{"formula": "aminated (001) surface of monoclinic HfO₂ with 3.8 bridging NH₂ and 3.8 bridging OH groups per nm²", "case": "surface Hf atom (bonded to 6 O, and to O of the adsorbate; 1.6 Å below the adsorbate-free surface's top heavy atom) beside reacted W(CO)6 (turned into C6H2NO6W (with NH2 from the slab, on Hf)), adsorbate coverage of 0.95 per nm²", "xc": "PBEsol ΔSCF on r²SCAN+rVV10 geometries", "remark": "its lab check passed, but had no case like this; the surface is metastable, as it has a lower form; other products may be lower; less sure for a transition metal in a compound", "Hf 4f7/2 relative binding energy (substrate line set to zero) [eV]": 0.02}